Computed values

LaGa₂ [I4₁/amd], no spin
functional: r2SCAN
mass per unit volume: 6.47 g/cm3
cohesive energy per atom: 4.00 eV atom⁻¹
D(E_F): 0.574 per eV per atom

Lu₄FeCo₃C₄ [P4̄m2], double counting: fixed, bands: r2scan, kelvin: 600
functional: r2SCAN+DMFT at 600 K with a fixed double counting, paramagnetic
DMFT bandgap E_g in the PM phase: 0.0 eV
largest PM-state long-lived site magnetic moment along one axis calculated with DMFT: 0.72 Bohr magnetons
largest unscreened (instantaneous) local moment along one axis within DMFT: 1.85 Bohr magnetons

Ga2SiN3 [Imm2]
functional: r2SCAN
net magnetic moment μ: 0.0 μB/atom

Ti₅VCrBi [R3m]
functional: r2SCAN
site magnetic moment (max.): 2.12 Bohr magnetons
spontaneous magnetization: 0.09 T
magnitude of the spin polarisation P at the Fermi energy: 27 %
FM stabilisation energy against the most favourable competing order: -44 meV per magnetic atom

PtSbPS4 [P21/m]
functional: r2SCAN+rVV10
formation energy per atom: -0.3 eV atom⁻¹

Hg₂ZnTe₃ [Cc]
functional: r2SCAN+rVV10
formation energy per atom: -0.3 eV atom⁻¹

RaAu₂SnS₄ [Pban]
functional: HSE06
calculated min. direct gap: 2.55 eV

(015) Er₃Ni₄Ge₄ surface [Immm], no spin
functional: r2SCAN
work function φ: 3.9 eV

Rb₂NiCr₂Te₄ [Fmmm]
functional: r2SCAN+rVV10
formation energy per atom: -0.6 eV atom⁻¹

MoBr2F2 [Cmce]
functional: r2SCAN+U+rVV10
site magnetic moment (max.): 1.31 Bohr magnetons
spontaneous magnetization: 0.00 T
FM stabilisation energy against the most favourable competing order: -8 meV per magnetic atom

LaCF [C2/m]
functional: r2SCAN+rVV10
mean atomic volume: 16 Å³ per atom

Nb₄SiS₈ [F4̄3m]
functional: r2SCAN+rVV10
calculated energy gap: 0.0 eV